According to a mean-field microkinetic model on optB88-vdW//rev-vdW-DF2 (worse than guessing on published processes), thermal ALD of Ir on Ir(211) from Ir(acac)3, then H2 (doses: 10 Pa for 2 s then 100 Pa for 10 s, with 5 s purges, acac: acetylacetonate) (remark: this model missed its lab check; every site acts as a step edge in the model; the model has no sink for the precursor's carbon, so any that stays limits growth; self-limited growth) has a net Ir loading per cycle at T = 300 °C of 0.89 atoms/nm² and a net Ir loading per cycle at T = 400 °C of 0.82 atoms/nm².